{"formula": "Ge1 Li2 Mn3 O6", "sg": "P31m", "xc": "r2SCAN+U", "bulk modulus [GPa]": 86}
{"formula": "Co4 Pt1 (231)", "sg": "I4/m", "xc": "r²SCAN", "vacuum work function [eV]": 4.65}